Simulation summary

Compound & Symmetry & Functional & Formation enthalpy [eV per atom] & experimental value \\
\hline
CuCd2AlSe4 & I-4 & r²SCAN & -0.76 & - \\
Y$_{2}$SeS$_{2}$ & Pnma & r²SCAN & -2.31 & - \\
PbB$_{2}$Se$_{4}$ & Pmna & HSE06 & -0.10 & - \\
Sr$_{3}$GeN$_{3}$ & R-3 & HSE06 & -0.63 & - \\
Cu$_{2}$PO$_{4}$F & C2/c & r2SCAN+U & -1.80 & - \\
Ca$_{3}$Li$_{4}$ & P-6m2 & vdW-DF-cx & 0.07 & - \\
Cu$_{4}$Ca$_{3}$Si$_{4}$ & Immm & r²SCAN & -0.36 & - \\
NaZn2GaTe4 & I-42m & r²SCAN & -0.60 & - \\
Cu$_{2}$NdLa$_{3}$Ba$_{2}$O$_{10}$ & Amm2 & r2SCAN+rVV10 & -2.94 & - \\
Ti$_{4}$ZrN$_{2}$ & R-3m & r²SCAN & -1.16 & - \\
W$_{2}$Ho$_{2}$C$_{3}$ & C2/m & r²SCAN & -0.47 & - \\
gallium(I) selenide & P-3m1 & r2SCAN+rVV10 & -0.24 & - \\
Cd$_{2}$Cu$_{9}$Ca & P4/mbm & r²SCAN & -0.08 & - \\
HgCuAgGeTe$_{4}$ & I-4 & HSE06 & -0.21 & - \\
In$_{3}$Sr$_{5}$ & I4/mcm & r²SCAN & -0.45 & - \\
Ga$_{2}$GeO$_{5}$ & P-1 & r2SCAN+rVV10 & -2.04 & - \\
Ba3SnN & P63/mmc & HSE06 & -0.59 & - \\
Ba$_{7}$SiN$_{6}$ & Pbcn & r²SCAN & -0.80 & - \\
CaSiTeO6 & P312 & r²SCAN & -2.31 & - \\
Ga$_{4}$Ca$_{3}$O$_{9}$ & Cmm2 & r2SCAN0 & -2.61 & - \\
B2 MnNi & Pm-3m & r²SCAN & -0.29 & - \\
GaSCl & Pca2$_{1}$ & r2SCAN+rVV10 & -1.09 & - \\
Ac2BiTe & Pmmn & r²SCAN & -1.55 & - \\
calcium magnesium silicide & Pnma & r²SCAN & -0.50 & - \\
rock-salt magnesium selenide & Fm-3m & r2SCAN+rVV10 & -1.47 & formation enthalpy = -272 kJ/mol (NaCl type (B1), 298 K) \\
SrNb2O3(PO4)2 & R-3c & HSE06 & -2.72 & - \\
Ir$_{2}$Ho$_{2}$Si & C2/c & r²SCAN & -1.08 & - \\
SnAg$_{2}$SrSe$_{4}$ & I222 & r2SCAN+rVV10 & -0.80 & - \\
Fe7Ni5 & P4/mmm & r²SCAN & -0.08 & - \\
PbMg$_{2}$N & P6$_{3}$/mmc & r²SCAN & -0.56 & - \\
Zr$_{2}$CuS$_{4}$ & Fd-3m & r2SCAN+rVV10 & -1.55 & - \\
PtHf$_{2}$ & I4/mmm & r²SCAN & -0.80 & - \\